Simulation summary

Calculations on WMoS2Te2 (Pm) with vdW-DF-cx yield a density of states within about 0.4 eV of the Fermi energy of 0.324 states/eV per atom. With DFT-PBE, we obtain for Pb2CGe (P3m1) (pressurized to 2 GPa) a density of states within about 0.4 eV of the Fermi energy of 0.365 states/eV per atom. Calculations on P2TaNbO8 (I-4m2) with DFT-PBE yield a density of states within about 0.4 eV of the Fermi energy of 0.616 states/eV per atom. Calculations on InAg7O4 (C2/m) (+2.25% biaxial strain in the (001) plane) with DFT-PBE (remark: doubtful: the average over energy may be far from the value at the Fermi level itself, and can even change the other way) yield a density of states within about 0.4 eV of the Fermi energy of 0.090 states/eV per atom. Calculations on As8Se9 (R-3m) (lattice fixed to that of As8Te9) with DFT-PBE (remark: doubtful) yield a density of states within about 0.4 eV of the Fermi energy of 0.130 states/eV per atom. With DFT-r2SCAN, we obtain for CoNi4Si10 (I4/m) (pressurized to 10 GPa) a density of states within about 0.4 eV of the Fermi energy of 0.163 states/eV per atom. With GFN1-xTB (tight binding), we obtain for W2MoReS8 (P3m1) (+2.4% uniaxial strain along [11-20]) a density of states within about 0.4 eV of the Fermi energy of 0.245 states/eV per atom. Calculations on ZrTiSe2S2 (P3m1) (+1% equibiaxial strain in (0001), other strain components zero) with PBE+D3(BJ) yield a density of states within about 0.4 eV of the Fermi energy of 0.235 states/eV per atom, a total energy per atom referenced to zero strain of 1.700 meV per atom and a mean in-plane stress (negative in compression) of 1.347 GPa. With DFT-PBE, we obtain for HfZrMo2N4 (Pmm2) (Pmm2 order with 46% unlike pairs) a density of states within about 0.4 eV of the Fermi energy of 0.527 states/eV per atom. Calculations on Fe2PtMn9 (P4/mmm) (+1.5% [100] uniaxial strain) with DFT (LDA) yield a density of states within about 0.4 eV of the Fermi energy of 1.411 states/eV per atom, a total energy per atom referenced to zero strain of 2.403 meV per atom and a uniaxial stress (tension positive) of 4.608 GPa. Calculations on GeSSe (P3m1) with DFT-PBE yield a density of states within about 0.4 eV of the Fermi energy of 0.211 states/eV per atom. Calculations on TaWMo2Si8 (Pmmm) (+1.5% (100) biaxial strain) with DFT-r2SCAN yield a density of states within about 0.4 eV of the Fermi energy of 0.199 states/eV per atom, a total energy per atom referenced to zero strain of 8.137 meV per atom and a mean in-plane stress (negative in compression) of 6.363 GPa. Calculations on ordered SnSe0.25Te1.75 (P3m1) (lattice fixed to that of W4SeTe7) with DFT-r2SCAN yield a density of states within about 0.4 eV of the Fermi energy of 0.634 states/eV per atom. Calculations on NbHf3O8 (P2/m) (+3% [010] uniaxial strain) with DFT-PBE (remark: doubtful) yield a density of states within about 0.4 eV of the Fermi energy of 0.304 states/eV per atom. With GFN1-xTB (tight binding), we obtain for NbW3Se8 (Pmm2) (+2.4% uniaxial strain along [100]) a density of states within about 0.4 eV of the Fermi energy of 0.307 states/eV per atom, a total energy per atom referenced to zero strain of 4.757 meV per atom and a uniaxial stress (tension positive) of 3.260 GPa. Calculations on WTiRu2O8 (P2/m) (-0.75% [001] uniaxial strain) with DFT-PBEsol yield a density of states within about 0.4 eV of the Fermi energy of 0.522 states/eV per atom, a total energy per atom referenced to zero strain of 0.266 meV per atom and a uniaxial stress (tension positive) of -0.903 GPa. Calculations on NbW2MoSi8 (Cmmm) with DFT-r2SCAN (remark: doubtful: the average over energy may be far from the value at the Fermi level itself, and can even change the other way) yield a density of states within about 0.4 eV of the Fermi energy of 0.223 states/eV per atom. Calculations on Fe2Ta (P6_3/mmc) (lattice fixed to that of Fe2W) with DFT-PBE (remark: doubtful) yield a density of states within about 0.4 eV of the Fermi energy of 1.222 states/eV per atom, a spin polarisation of the electronic states near the Fermi level of 1.53 % and a max. atomic spin moment ms of 0.931 μ_B. Calculations on Fe13Si3 (Pm-3m) with DFT-PBE yield a density of states within about 0.4 eV of the Fermi energy of 0.860 states/eV per atom, a spin polarisation of the electronic states near the Fermi level of 15.07 % and a max. atomic spin moment ms of 2.430 μ_B. With revTPSS, we obtain for spinel mercury chromium sulfide (remark: doubtful) a density of states within about 0.4 eV of the Fermi energy of 0.035 states/eV per atom and a spin polarisation of the electronic states near the Fermi level of 42.53 %. Calculations on Ag9InSnBi (Amm2) with DFT-PBE yield a density of states within about 0.4 eV of the Fermi energy of 0.278 states/eV per atom. With DFT-PBE, we obtain for Ti3Nb3Al2C4 (P-3m1) a density of states within about 0.4 eV of the Fermi energy of 0.323 states/eV per atom. With DFT-PBEsol, we obtain for B6N3AsP2 (Cm) (+2% (001) biaxial strain) a density of states within about 0.4 eV of the Fermi energy of 0.038 states/eV per atom, a total energy per atom referenced to zero strain of 12.65 meV per atom and a mean in-plane stress (negative in compression) of 10.95 GPa. With DFT-r2SCAN, we obtain for CuV2S4 (Fd-3m) a density of states within about 0.4 eV of the Fermi energy of 0.596 states/eV per atom, a spin polarisation of the electronic states near the Fermi level of 92.95 % and a max. atomic spin moment ms of 1.528 μ_B.